According to r²SCAN, O interstitial in amorphous In-Ga-Zn-O (In:Ga:Zn = 2:1:1) (at a site where it rests at charge 0 as a peroxide ion, with O bonded to Ga at 1.87 Å, In at 2.22 Å, and O bonded to Zn at 2.12 Å, In at 2.13 Å, In at 2.50 Å, Fermi level at the conduction band minimum, against ½O2) (remark: a learned potential made the glass; not checked against measurements, and a related check on crystals missed; one site in one model; includes a lasting rearrangement of the glass) has a formation energy (charge -2) of -0.60 eV.
According to ωB97M-V/SMD//B3LYP-D4 with 12 explicit outer waters, the formation of [MoOF(OH)2(H2O)2] from [MoO(OH)3(H2O)] and HF in aqueous solution (remark: not checked against measurements, and ωB97M-V/SMD's mean absolute error on binding constants is 1.8 log units) has a log10 of the equilibrium constant at 25 °C of 5.7 and a standard Gibbs energy of reaction at 25 °C of -32.8 kJ/mol.
According to transition-state theory on optB88-vdW//r2SCAN+rVV10, the reaction [C2H3O2]* + Mo(PhEt)2 → [C2H3O2]Mo(PhEt)* + PhEt (Mo(PhEt)2 = bis(ethylbenzene)molybdenum) at a full inhibitor layer of acetic acid (bound by AcOH + OH* → C2H3O2* + H2O; 3.4 per nm²), less one molecule per cell, on amorphous SiO2 with 4.1 OH per nm² (1.45 nm² cell, gas at 10 Pa) (remark: not checked against measurements; from a constrained structure, not a true saddle; one patch of a glass that a learned potential made; the constraint may raise the top; the products lie above the transition state; the slab has a lower form; with estimated vibrations) has a log10 of the reaction probability per collision (250 °C) of -15.2.
According to rev-vdW-DF2, the reaction CH3CH2OH* + Cl* → CH3CH2O* + HCl* on Ru(0001) (remark: this method missed its lab check) has an activation barrier from the separately adsorbed reactants of 1.82 eV.
At the optB88-vdW//rev-vdW-DF2 level, the elementary step Mo(NH2)Cl2* → Mo(HCl)(NH)Cl* on β-Mo2N(001) with Mo/N termination (remark: the same calculation in rev-vdW-DF2 missed its lab check; only an estimate, as no saddle converged) shows an activation barrier from the adsorbed reactant of 2.28 eV.
At the r²SCAN level, an In atom (bonded to 6 O at 2.11 to 2.26 Å) in amorphous phase of In-Ga-Zn-O with 3:1:1 cation stoichiometry (quenched sample no. 2, free of defects) (remark: such values missed their lab check, which had only other elements; a learned potential made the glass) shows a quadrupole coupling C_Q of ¹¹⁵In of 185 MHz and a field-gradient asymmetry η of 0.84.
At the r²SCAN level, the recoil ejection of O from the surface of fluorinated monoclinic HfO2(001), with 7.6 bridging F per nm² (1.06 nm² slab at 0 K, O launched along the outward normal from 1.71 Å below the top atom, 3 bonds to substrate Hf) (remark: not checked against measurements) shows a frozen-atom removal energy (to take neutral O far away with every atom frozen) of 9.98 eV.
According to r²SCAN, an In atom (bonded to 6 O; to 5 O without the defect; 3.26 Å from the defect) at interstitial H (charge -1; as a hydroxyl; nearest metals Zn at 2.4 Å, Ga at 2.5 Å, In at 2.6 Å, In at 2.7 Å and Zn at 3.0 Å) in amorphous InGaZnO4 generated with a cooling rate of 3 K/ps (remark: not checked against measurements; a learned potential made the glass; it may ionize in a larger cell; metals trap two of the electrons, and in HSE06 such forms are almost never as stable as charge +1; includes a lasting rearrangement of the glass; without the cell's charged background, about 0.2 eV higher per unit of positive charge; with the core hole its sign may differ) has an initial-state In 1s binding-energy shift (relative to its element's mean in the defect-free film) of 0.08 eV and an initial-state In 1s binding-energy shift (relative to the same atom without the defect) of 0.04 eV.
At the PBEsol level, Si substituting for Ni at the coincidence interface of Si-terminated NiSi2(111) with Ta-terminated WC-type TaN(0001) (0.88 nm² per antisite atom, 7:12 surface unit cells, rotation angle 10.9°, misfit strains of -1% and -1% taken up by TaN) (remark: the same calculation in r2SCAN missed its lab check; an idealized interface, with no sites tried inside the TaN; the conductor would break within itself first) shows a Rice-Wang change in the work of separation per antisite atom (negative if embrittling) (antisite atom on the NiSi2 fracture surface) of 0.32 eV.
According to rev-vdW-DF2, dissociation of adsorbed CCCC(C)O into CCCCC* and O* on Al-terminated θ-CuAl2(001) (remark: not checked against measurements; the surface itself rearranges) has a reaction energy (each species adsorbed separately) of -1.38 eV.
According to r²SCAN, a Ga atom (bonded to 4 O; 3.16 Å from the defect) at an O vacancy holding one H (charge -1; as H on metal; the missing O was bonded to 2 Ga and 2 Zn; nearest metals Ga at 1.5 Å, Ga at 1.6 Å, Zn at 1.9 Å, Zn at 2.4 Å and Zn at 2.9 Å) in Ga-Zn-O in the amorphous phase (Ga:Zn at. ratio 1:1) (remark: not checked against measurements; a learned potential made the glass; metals trap two of the electrons, and in HSE06 such forms are almost never as stable as charge +1; without the cell's charged background, about 0.2 eV higher per unit of positive charge; with the core hole its sign may differ) has an initial-state Ga 1s binding-energy shift (relative to its element's mean in the defect-free film) of -0.15 eV and an initial-state Ga 1s binding-energy shift (relative to the same atom without the defect) of -0.05 eV.
At the harmonic transition-state theory on RPBE//rev-vdW-DF2 level, the surface reaction Si2H6* → SiH3SiH2* + H* over Ir(111) in the presence of 3.1 adsorbed acac groups per nm² (1.61 nm² cell, acac: acetylacetonate) (remark: it may split as it lands; the layer has a lower arrangement that the search missed; the barrier may be too high, as the path starts above the reactants' lowest state; the layer rearranges into a higher form than its reference, and a lower one may exist; the search may have missed a lower arrangement of the layer; the saddle is mainly another motion than the bond's breaking; the reactant is unbound in this method, so this means little) shows a log10 of the forward rate constant in s⁻¹ (200 °C) of -4.8, a log10 of the forward rate constant in s⁻¹ (300 °C) of -2.1 and a log10 of the forward rate constant in s⁻¹ (400 °C) of -0.1.
According to r²SCAN, antipolar orthorhombic (Pbca) ZrO2 with Al on 18.8% of the cation sites and compensating vacancies on 4.69% of the O sites (stress-free, one quasi-random Zr26Al6O61 cell) (remark: not checked against measurements) has a shortest edge of the pseudocubic cell of 5.013 Å, a middle edge of the pseudocubic cell of 5.049 Å and a longest edge of the pseudocubic cell of 5.176 Å.
According to ωB97X-D3(BJ), gaseous SbCl2Br (name: bromodichloroantimony) has a harmonic wavenumber (mode 1 of 6 in ascending order) of 104 cm-1, a harmonic wavenumber (mode 2 of 6 in ascending order) of 116 cm-1, a harmonic wavenumber (mode 3 of 6 in ascending order) of 144 cm-1, a harmonic wavenumber (mode 4 of 6 in ascending order) of 275 cm-1, a harmonic wavenumber (mode 5 of 6 in ascending order) of 379 cm-1 and a harmonic wavenumber (mode 6 of 6 in ascending order) of 394 cm-1.
According to PBEsol, orthorhombic OsB2 (r2SCAN cell and atomic positions, with b > c > a) has a mean Fermi velocity of 6.43 ×10⁵ m/s.
According to scalar-relativistic r2SCAN, the Zn + Ga system (two neutral atoms in free space) (lowest state identified, negative values mean the gallium end is negative) has a dipole moment (0.25 Å apart) of -0.55 D, a dipole moment (0.3 Å apart) of 0.08 D, a dipole moment (0.35 Å apart) of 0.00 D, a dipole moment (0.4 Å apart) of 0.03 D, a dipole moment (0.45 Å apart) of 0.31 D and a dipole moment (0.5 Å apart) of 0.87 D.
At the transition-state theory on rev-vdW-DF2//r2SCAN+rVV10 level, the reaction O-H* + Hf(MeCp)2Me(OMe) → O-Hf(MeCp)2Me* + MeOH (Hf(MeCp)2Me(OMe) = methoxo(methyl)bis(methylcyclopentadienyl)hafnium) on OH-terminated a-MoO3 (4.1 OH/nm²) as a model for molybdenum native oxide (A = 1.46 nm², P = 10 Pa) (remark: this method missed its lab check on sticking probabilities; a lower, reacted state exists; an electron probably moves on adsorption; an upper limit; from a constrained structure, not a true saddle; one patch of a glass that a learned potential made; with estimated vibrations) shows a Arrhenius activation energy of the reaction from the adsorbed state (250 °C) of 0.12 eV and a log10 of the rate constant of the reaction from the adsorbed state in s⁻¹ (250 °C) of 9.9.
According to ωB97M-V/SMD//B3LYP-D4 with no outer waters, the aqueous species TeF6(OH)⁻ (pentagonal bipyramidal, S = 0) has a lowest Wiberg bond order from Te to F of 0.45, a highest Wiberg bond order from Te to F of 0.53 and a Wiberg bond order from Te to hydroxide of 0.70.
At the RPBE-D3//r2SCAN+rVV10 level, the RuO4/m-ZrO2(-111) adsorption system, fluorinated surface with 18.0 fluorine atoms/nm² (molecular adsorption, coverage 0.75 nm⁻²) (remark: not checked against measurements; the surface is metastable, as it has a lower form) shows an adsorption energy (negative if bound) of -0.35 eV.
At the PBEsol ΔSCF on r2SCAN+rVV10 geometries level, a Zr atom (bonded to 4 Cl, and to 3 O of the surface) of intact adsorbed ZrCl4 on hydroxylated α-Al2O3(0001) surface with 15.3 bridging OH groups per nm² (surface coverage 0.73 nm⁻²) (remark: its lab check passed, but had no case like this; its calibration, in a metal, may not carry over; less sure for a transition metal in a compound) shows a core-level Zr 3d5/2 binding energy (from the vacuum level of the adsorbate-free surface, calibrated to one measured line) of 186.06 eV.
At the HSE06-D3(BJ)//r2SCAN+rVV10 level, the reaction H* + H* → H2(g) (recombinative desorption) at the two atoms of one dimer (Ge-H and Ge-H) on H-covered Si0.75Ge0.25(001)-2×1, strained to the lattice of Si (−1.0%) (2.36 nm² cell) (remark: not checked against measurements; one random arrangement of the alloy) shows a reaction energy (to the separated products) of 1.49 eV, a reaction energy (to the adsorbed products, before desorption) of 1.40 eV and a desorption energy of the gaseous product of 0.09 eV.
According to PBEsol + Kubo-Greenwood, H atoms dispersed at random in the lattice interstices of cubic Cu (Fm-3m) (concentration of 5.8 per 100 host sites, no thermal vibrations, isotropic average) (remark: not checked against measurements) has a residual resistivity of 6.6 μΩ cm and a residual resistivity per defect concentration of 1.1 μΩ cm per % of sites.
According to RPBE//rev-vdW-DF2, the reaction Sc(N(CH3)2)2* + H* → Sc(N(CH3)2)* + HN(CH3)2* on Al/Sc-terminated Al3Sc(111) (remark: this method puts whole depositions too far uphill) has a reaction energy (each species adsorbed separately) of 0.45 eV.
According to r2SCAN+rVV10, the reaction Cl* + H* → HCl(g) (recombinative desorption) at neighbouring atoms of two dimers in one row (Si-Cl and Si-H) on otherwise H-covered Si(001)-2×1, with one Sn atom as the first atom's partner in its dimer (2.36 nm² cell) has a zero-point correction to the reaction energy (to the separated products) of -0.08 eV.